Simulation summary

Task: estimate the LDA result for Si-doped antipolar orthorhombic Pbca HfO<sub>2</sub> with 6.25% of the cation sites occupied by Si (clamped to the polar phase's (001) plane at +2% biaxial strain, in its own lowest orientation, one quasi-random Hf30Si2O64 cell) (remark: not checked against measurements).
Answer: shortest edge of the pseudocubic cell 4.858 Å, middle edge of the pseudocubic cell 5.047 Å and longest edge of the pseudocubic cell 5.311 Å

Q: What does r²SCAN molecular dynamics give for one impact of a neutral 25 eV Ar atom on a-Si<sub>3</sub>N<sub>4</sub> with F and NH after structural rearrangement (incident along the normal, aimed at a point 0.1 Å from the middle of the widest gap between the top atoms, on a line that passes 0.24 Å from H 1.7 Å below the top and 0.37 Å from N 2.5 Å below the top, slab at 0 K) (remark: not checked against measurements; one trajectory, not a mean; a learned potential made the glass)?
A: The exit angle of the reflected Ar (from the normal) is 13 degrees and the scattering angle of the reflected Ar (from its incident direction) is 167 degrees.